clean Ru(0001), reaction SiH3(NiPr2) → SiH3* + NiPr2* (SiH3(NiPr2) = (diisopropylamino)silane), surface cell area 1.01 nm²
functional: r2SCAN+rVV10
Bader charge on the reacting Ru atom in the transition state: 0.23 e
Bader charge on the reacting Si atom in the transition state: 1.74 e
Bader charge on the reacting N atom in the transition state: -1.06 e